Simulation summary

K2LaO6At (Fm-3m), Te_At defect, sublattice concentration 1/4
functional: HSE12
total magnetic moment per cell: 1 Bohr magnetons
maximum site-projected spin moment: 0.143 Bohr magnetons

Mg7NiO8 (P4/mmm), V_O[0] defect (site 3 of 4), calculated in a cell of 32 atoms
functional: BLYP+U
total magnetic moment per cell: 4 Bohr magnetons
maximum site-projected spin moment: 1.727 Bohr magnetons

CdZn3S2Se2 (R3m), Bi substituting for Zn (next to 4 S), 1 in 12
functional: r²SCAN
total magnetic moment per cell: 1 Bohr magnetons
maximum site-projected spin moment: 0.311 Bohr magnetons

Mg14MnGa (P-6m2), Ga_Mg[0] defect (next to 1 Ga, 10 Mg and 1 Mn), calculated in a cell of 48 atoms
functional: PBEsol
remark: doubtful
total magnetic moment per cell: 10.57 Bohr magnetons

TlSnCl3 (R-3), V_Tl[0] defect, calculated in a cell of 30 atoms
functional: r2SCAN+rVV10
total magnetic moment per cell: 1 Bohr magnetons
maximum site-projected spin moment: 0.243 Bohr magnetons

CdZnGeO4 (Cmcm), Cu_Cd defect, sublattice concentration 1/4
functional: PBEsol
total magnetic moment per cell: 1 Bohr magnetons
maximum site-projected spin moment: 0.621 Bohr magnetons

VCoPt14 (P4/mmm), Vac_Pt[0] defect (site 2 of 5), calculated in a cell of 32 atoms
functional: BEEF-vdW
remark: doubtful
total magnetic moment per cell: 8.188 Bohr magnetons

BaCu2O2 (I41/amd), Mn substituting for Cu, 1 in 12
functional: AM05
total magnetic moment per cell: 4 Bohr magnetons
maximum site-projected spin moment: 3.815 Bohr magnetons

W2Mo2STe7 (P3m1), V_Te[0] defect (site 5 of 7), calculated in a cell of 36 atoms
functional: PBEsol
total magnetic moment per cell: 0.000 Bohr magnetons
maximum site-projected spin moment: 0.000 Bohr magnetons

Ga3Al3P4As2 (Cm), neutral Ga-on-As antisite (site 2 of 2), 36-atom cell
functional: r²SCAN
remark: doubtful: the moment doesn't fit the electron count, so bands are partly filled on this k-mesh
total magnetic moment per cell: 1.037 Bohr magnetons
maximum site-projected spin moment: 0.171 Bohr magnetons

In4Al3P3As4 (Cm), Hg_Al defect (site 2 of 3), sublattice concentration 1/9
functional: LDA
remark: doubtful
total magnetic moment per cell: 0.000 Bohr magnetons
maximum site-projected spin moment: 0.000 Bohr magnetons

Ba2CaS3 (P-3m1), La substituting for Ba, 25% La
functional: HSE06
remark: doubtful
total magnetic moment per cell: 0.333 Bohr magnetons
maximum site-projected spin moment: 0.087 Bohr magnetons

GaAl5As2Sb4 (P3m1), Zn substituting for Ga, 1 in 4
functional: LDA+U
remark: doubtful
total magnetic moment per cell: 0.000 Bohr magnetons
maximum site-projected spin moment: 0.000 Bohr magnetons

Zr10FeSb5 (C2), V_Sb[0] defect (next to 2 Fe and 8 Zr), calculated in a cell of 32 atoms
functional: BEEF-vdW
remark: doubtful
total magnetic moment per cell: 2.424 Bohr magnetons

ScNi2AsO6 (R3), V_Ni[0] defect (site 1 of 2), calculated in a cell of 40 atoms
functional: PBEsol+SOC
total magnetic moment per cell: 3.958 Bohr magnetons
maximum site-projected spin moment: 1.422 Bohr magnetons
largest magnitude of the atomic orbital moment μL: 0.120 Bohr magnetons

LiHfPtAl (F-43m), Zn substituting for Al, 1 in 8
functional: r²SCAN
remark: doubtful
total magnetic moment per cell: 0.993 Bohr magnetons

CuSiO3 (P21/m), Sn_Cu defect, sublattice concentration 1/6
functional: MVS
remark: not the ground state
total magnetic moment per cell: 2.999 Bohr magnetons
maximum site-projected spin moment: 0.502 Bohr magnetons

GaAl4P2As3 (Imm2), neutral P vacancy (next to 4 Al), 30-atom cell
functional: BEEF-vdW
total magnetic moment per cell: 1 Bohr magnetons
maximum site-projected spin moment: 0.039 Bohr magnetons

gamma-InSe, Ni_In defect (site 2 of 2), sublattice concentration 1/14
functional: rVV10
remark: doubtful: the moment doesn't fit the electron count, so bands are partly filled on this k-mesh
total magnetic moment per cell: 1.25 Bohr magnetons
maximum site-projected spin moment: 0.782 Bohr magnetons

Cs3Li2Br5 (Imm2), neutral Br vacancy (3-fold site), 30-atom cell
functional: r²SCAN
total magnetic moment per cell: 1 Bohr magnetons
maximum site-projected spin moment: 0.054 Bohr magnetons

HfSnS4 (P3m1), La substituting for Hf (site 1 of 2), 1 in 6
functional: r2SCAN+D3(BJ)
remark: doubtful
total magnetic moment per cell: 0.375 Bohr magnetons
maximum site-projected spin moment: 0.096 Bohr magnetons

Cs4LiNi5S8 (P1), middle dopant pair
functional: PBEsol
remark: doubtful: the moment doesn't fit the electron count, so bands are partly filled on this k-mesh
total magnetic moment per cell: 1.699 Bohr magnetons
maximum site-projected spin moment: 0.234 Bohr magnetons

Sr2CuO2Cl (R-3m), F_O defect, sublattice concentration 1/8
functional: N12
total magnetic moment per cell: 0.983 Bohr magnetons
maximum site-projected spin moment: 0.257 Bohr magnetons

CoPt2Pd (P4/mmm), Au_Pd defect, sublattice concentration 1/8
functional: MS0
remark: doubtful
total magnetic moment per cell: 20.16 Bohr magnetons

RbAuSe (Cmcm), Pb_Au defect, sublattice concentration 1/8
functional: LDA
total magnetic moment per cell: 1 Bohr magnetons
maximum site-projected spin moment: 0.494 Bohr magnetons

In4TeSe2S (Pm), Pb_In defect (site 4 of 8), sublattice concentration 1/16
functional: optPBE-vdW
remark: doubtful: the moment doesn't fit the electron count, so bands are partly filled on this k-mesh
total magnetic moment per cell: 0.592 Bohr magnetons
maximum site-projected spin moment: 0.084 Bohr magnetons

UCoO4 (Imma), Fe_Co defect, sublattice concentration 1/4
functional: PBEsol
total magnetic moment per cell: 13 Bohr magnetons
maximum site-projected spin moment: 3.624 Bohr magnetons

YWN3 (Cmcm), V_W[0] defect, calculated in a cell of 30 atoms
functional: r²SCAN
total magnetic moment per cell: 6 Bohr magnetons

sillimanite (Al2SiO5) (Pnma), Li_Al defect (4-fold site), sublattice concentration 1/8
functional: BEEF-vdW
total magnetic moment per cell: 2 Bohr magnetons
maximum site-projected spin moment: 0.517 Bohr magnetons

AlPS3Se (P1), Cl substituting for S (site 2 of 3), 1 in 18
functional: PBEsol
total magnetic moment per cell: 1 Bohr magnetons
maximum site-projected spin moment: 0.216 Bohr magnetons

CsRbAgSb (P21/m), V_Sb[0] defect, calculated in a cell of 32 atoms
functional: vdW-DF2
remark: doubtful
total magnetic moment per cell: 0.233 Bohr magnetons
maximum site-projected spin moment: 0.008 Bohr magnetons

AuI (Fddd), Ni_Au defect, sublattice concentration 1/16
functional: r²SCAN
total magnetic moment per cell: 1 Bohr magnetons
maximum site-projected spin moment: 0.928 Bohr magnetons